[rev-vdW-DF2] MoO₂F₂* → MoOF₂* + O* on Mo(110) precovered with 10.7 Si/nm², A = 1.12 nm² (remark: this method missed its lab check on clean surfaces' barriers; the barrier may be too high, as the path starts above the reactants' lowest state): transition-state energy relative to the gas-phase reactant = -1.06 eV